We ran r2SCAN+rVV10 on tetragonal V3Te2 (I4/mmm) and found that its E_form is -0.26 eV/atom.
When orthorhombic ErFeRu (Imma) is calculated with DFT (r2SCAN), the incompressibility is 137 GPa.
When Na on Ge's site in Bi4GeS7 (P-3m1) is calculated with the study of a defect in DD-RSH-CAM (with r2SCAN+rVV10's lattice and size correction), the defect acceptor ionization energy EA − EV from DD-RSH-CAM is 0.53 eV and the DD-RSH-CAM depth of the defect's deepest level from the nearer band edge is 0.51 eV.
We ran DFT (r2SCAN) on Sc6MoO12 (R-3) and found that its E_form is -3.49 eV/atom.
We ran DFT (r2SCAN) on a (001)-oriented monoclinic Ba2GaSnN surface (P2_1/m) and found that its specific surface energy is 0.48 J/m^2.
When tetragonal LaMgSi (I4/mmm) is calculated with DFT (r2SCAN), the calculated density is 4.25 g/cm^3, the formation energy ΔEcp relative to the most competing phases is 24 meV per atom, the energy of cohesion is 4.02 eV/atom and the N(EF) is 0.41 per eV per atom.
We ran DFT (r2SCAN) on K2NiF4-type Sr2CrO4 and found that its E_form is -2.81 eV/atom.
When pyrochlore lutetium titanate is calculated with DFT (r2SCAN), the calculated lowest direct bandgap is 3.13 eV.
When a neutral Se vacancy (VSe) in monoclinic Ag2HgSnTe2Se2 (C2) (Se-rich) is calculated with r2SCAN+rVV10, the defect formation enthalpy ΔHf is 1.36 eV.
When a (102)-oriented tetragonal CuCd2GaTe4 surface (I-4) is calculated with HSE06, as a correction to r2SCAN+rVV10, the HSE06 ionization potential of the most stable surface is 5.41 eV and the EA (HSE06) is 4.09 eV.
We ran r2SCAN+rVV10 on Ca4As3 (Pbam) and found that its calculated density is 3.58 g/cm^3, its formation energy ΔEcp relative to the most competing phases is -11 meV per atom and its energy of cohesion is 3.96 eV/atom.
When a dilute O solute in Ti2NbC3 (Pnma) is calculated with DFT (r2SCAN), the ΔH_sol(O on C site) is -4.75 eV, the ΔH_sol(O on C site) at saturation is -0.02 eV and the misfit volume of substitutional oxygen on the carbon sublattice is -0.1 Å^3.
When monoclinic Zn3TeSe2 (Cc) is calculated with DFT (r2SCAN), the E_form is -0.74 eV/atom.
When CaTi2O5 (Pmmn) is calculated with hybrid DFT (HSE06), the net magnetic moment μ is 0.00 μ_B/atom.
We ran r2SCAN+rVV10 on triclinic Sm2As4O9 (P-1) and found that its calculated density is 5.54 g/cm^3 and its formation energy ΔEcp relative to the most competing phases is 13 meV per atom.
We ran DFT (r2SCAN) on a (100)-oriented orthorhombic SrNbO3 surface (Pnma) and found that its work function Φ is 2.77 eV.